First-principles data

When Co1 Nb1 Si1 [Pnma] (geometry optimized at the r²SCAN level, axis convention b < a < c) is calculated with HSE06 + Boltzmann transport with a constant mean free path (remark: not checked against measurements), the transverse orbital magnetoresistance Δρ/ρ (averaged over three axes, with field times mean free path at 100 T nm) is 1.6 %, the transverse orbital magnetoresistance Δρ/ρ (averaged over three axes, with field times mean free path at 1000 T nm) is 58 %, the longitudinal orbital magnetoresistance Δρ/ρ (averaged over three axes, with field times mean free path at 100 T nm) is 0.55 % and the longitudinal orbital magnetoresistance Δρ/ρ (averaged over three axes, with field times mean free path at 1000 T nm) is 15 %.
We ran CCSD(T)//PBE0-D3(BJ) on the gas-phase reaction Zr(NMe2)3(Me-amd) → Zr(NMe2)3 + Me-amd (Me-amd: N,N'-dimethylacetamidinato) (remark: not checked against measurements; the program warned about an electronic state) and found that its bond dissociation enthalpy at 298 K is 468.0 kJ/mol.
We ran HSE06 on r²SCAN+rVV10 geometries on In-Ta co-doped Pbcn ZrO2 (12.5 cat.% In, 12.5 cat.% Ta) (relaxed lattice parameters and positions (zero stress), one Zr24In4Ta4O64 SQS, no configurational averaging) (remark: not checked against measurements) and found that its theoretical band gap (counting any defect levels) is 5.55 eV.
When a Ti atom (bonded to 5 N at 2.04 to 2.13 Å and 1 O at 2.20 Å; bonded to the added O; 2.2 Å into the electrode from the electrode's outer plane) at interstitial O (2.3 Å into the electrode from the electrode's outer plane) in a stack of TiN(001)–amorphous HfO2–TiN(001) junction with O added at an areal density of 5.2 nm⁻² is calculated with PBEsol ΔSCF on r²SCAN geometries (remark: atoms' shifts narrowly missed their lab check; one small model of the interface; the stack has a lower, rebuilt form; includes a wider rearrangement of the stack), the core-level Ti 2p3/2 binding energy (from the Fermi level, calibrated to one measured line) is 455.78 eV, the core-level Ti 2p binding-energy shift (relative to the mean line inside the electrode without the defect) is 0.28 eV, the initial-state part of the Ti 2p shift (relative to the mean line inside the electrode without the defect) is 0.32 eV and the final-state (screening) part of the Ti 2p shift (relative to the mean line inside the electrode without the defect) is -0.04 eV.
We ran r²SCAN on HSE06 geometries on a vacancy of Ga next to a vacancy of N in wurtzite GaN [P63mc] (charge +1, spin 1/2, about C1 symmetry, nucleus: Ga with 4 N at 1.92 to 1.95 Å, 1.92 Å from the atom with the most spin) and found that its quadrupole coupling eQVzz/h of ⁶⁹Ga is -12.0 MHz and its net spin on the atom (in its Voronoi cell) is -0.006 electrons.
We ran optB86b-vdW on a stack of α-In2Se3 (fourfold side down), α-In2Se3 (fourfold side up) and α-In2Se3 (fourfold side down) (bottom to top) in AbBcA CbAaC BcCaB stacking (registry given bottom first, anions in caps) (remark: not checked against measurements) and found that its spacing between the facing atomic planes of layers 1 and 2 (from the bottom) is 2.927 Å and its spacing between the facing atomic planes of layers 2 and 3 (from the bottom) is 3.027 Å.
We ran ωB97M-V without VV10//ωB97X-D3(BJ) on gaseous Al(OSiH3) (name: (siloxo)aluminium) (remark: not checked against measurements) and found that its mean static electronic polarizability is 10.2 Å³.
When an In atom (bonded to 5 O; to 6 O without the defect; 2.49 Å from the defect) at an O vacancy (charge +2; the missing O was bonded to 1 In and 3 Zn; nearest metals Zn at 2.3 Å, Zn at 2.3 Å, Zn at 2.5 Å, In at 2.5 Å and Zn at 3.0 Å) in amorphous In-Zn mixed oxide with a molar In-to-Zn ratio of 1:1 is calculated with r2SCAN meta-GGA (remark: not checked against measurements; a learned potential made the glass; without the cell's charged background, about 0.2 eV higher per unit of positive charge; with the core hole its sign may differ), the initial-state In 1s binding-energy shift (relative to its element's mean in the defect-free film) is 0.31 eV and the initial-state In 1s binding-energy shift (relative to the same atom without the defect) is 0.63 eV.
We ran DFT (PBEsol) on Ti(0001) under 3% of biaxial compression (remark: the program warned about an electronic state; the clean slab's structure differs between functionals) and found that its work function is 4.47 eV.
We ran LAK on r²SCAN geometries on a Zn atom (bonded to 4 O; 3.83 Å from the defect) at interstitial H (charge -1; as a hydroxyl; nearest metals In at 2.6 Å, In at 2.7 Å, Zn at 2.8 Å, Ga at 2.8 Å and Zn at 3.2 Å) in a-InGaZnO (In:Ga:Zn = 2:1:1) (remark: such values missed their lab check; a learned potential made the glass; it may ionize in a larger cell; metals trap two of the electrons, and in HSE06 such forms are almost never as stable as charge +1) and found that its quadrupole coupling C_Q of ⁶⁷Zn is 24.8 MHz.
When the reaction TiCpCl3* + H* → TiCl3* + CpH* on N/Ti-terminated TiN(100) is calculated with harmonic transition-state theory on r²SCAN+rVV10//rev-vdW-DF2 (remark: the same calculation in rev-vdW-DF2 missed its lab check on barriers; the saddle is only one stage's, and another may be higher; a lower minimum lies just before the saddle; DFT didn't follow the whole path), the log10 of the forward rate constant in s⁻¹ (200 °C, per site at unit coverages) is 7.5, the log10 of the forward rate constant in s⁻¹ (300 °C, per site at unit coverages) is 8.2 and the log10 of the forward rate constant in s⁻¹ (400 °C, per site at unit coverages) is 8.8.
We ran scalar-relativistic r²SCAN on an isolated Ge⁰–Ta⁰ atom pair (unrestricted formalism, lowest electronic state obtained) and found that its net number of unpaired spins (1.4 Å apart) is 3, its net number of unpaired spins (1.5 Å apart) is 3, its net number of unpaired spins (1.6 Å apart) is 3, its net number of unpaired spins (1.8 Å apart) is 3, its net number of unpaired spins (2 Å apart) is 3 and its net number of unpaired spins (2.2 Å apart) is 3.